Crystal, Space group, Case, Theory, E_vac − E_CBM [eV]
(010)-oriented CsGaSe3 surface, "P21/c, monoclinic", 12.8 Å thick film, GGA-PBEsol, 2.49